Calculated properties

| Formula | Symmetry | Case | Method | Remark | Energy of substitution [eV] |
|---|---|---|---|---|---|
| ordered Mg$_{0.75}$Hg$_{0.25}$S | P$\bar{4}$3m, cubic | $\mathrm{Na_{Mg}}$ defect, on 1 of 12 sublattice sites | SCAN+rVV10 | doubtful: it includes the strain energy of another functional's geometry | 2.79 |
| RuTiSr$_{2}$O$_{6}$ | Fm$\bar{3}$m, cubic | $\mathrm{Ba_{Sr}}$ defect, on 1 of 8 sublattice sites | DFT (PBEsol) | - | 0.12 |
| C15 Co$_{2}$Ti | Fd$\bar{3}$m, cubic | $\mathrm{Ge_{Co}}$ defect, on 1 of 16 sublattice sites | optB86b-vdW | doubtful: it includes the strain energy of another functional's geometry | -0.61 |
| Cu$_{2}$ScMg | Fm$\bar{3}$m, cubic | $\mathrm{Cd_{Mg}}$ defect, on 1 of 8 sublattice sites | PBEsol+SOC | - | -0.05 |
| Al$_{6}$Ba$_{5}$ | P$\bar{6}$m2, hexagonal | $\mathrm{K_{Ba}}$ defect (5-fold site), on 1 of 15 sublattice sites | rev-vdW-DF2 | doubtful: it includes the strain energy of another functional's geometry | 1.00 |
| TiCoCu | P4/nmm | Pt substituting for Cu, 1 in 8 | DFT (PBEsol) | - | -1.32 |
| D019 Fe3Ge | P63/mmc | Cu substituting for Ge, 1 in 6 | MACE-MPA-0 (machine-learned potential) | - | 0.76 |
| La2Ni3CuAs4 | P-4m2 | Au substituting for Cu, 1 in 4 | r2SCAN meta-GGA | - | 0.44 |